Simulation summary

Crystal	Space group	System	Method	Result
NbVW2	P2/m	+1.2% uniaxial strain along [010]	SevenNet-l3i5 (machine-learned potential)	volume 16 Å^3/atom
LiBiHfPbO6	F-43m	at 9 GPa	PET-OMat-S (machine-learned potential)	volume 14 Å^3/atom
Hf3Ni2Ge3	Cmcm	-	PBE	enthalpy of formation -0.7 eV/atom
Ti3Nb2CN4	R3m	-2% uniaxial strain along [0001]	PBEsol	volume 10 Å^3/atom
Mg2SSe	P3m1	at 10 GPa	PBE	density 3.496 g cm⁻³; mean NN distance 2.421 angstrom; mean first-shell distance at the Mg site 2.498 angstrom
InTe	R3m	on the lattice of InSe	LDA	lowest Γ-point phonon frequency excluding acoustic modes (imaginary reported as negative) 37.07 1/cm
IrCuAl2	P4/mmm	-3% biaxial strain in the (100) plane, other dimensions held	r2SCAN	theoretical band gap 0.0 eV
GaAlP2	P3m1	-	PBEsol	density 3.246 g cm⁻³; mean NN distance 2.359 angstrom; lattice constant a 3.847 angstrom; lattice constant c 6.332 angstrom; mean distance between the gallium site and the 4 closest atoms 2.361 angstrom